First-principles data

According to r2SCAN+SOC, Ca3PBrI2 in Pm has a directionally averaged hole effective mass (harmonic mean) of 1.372 m_e.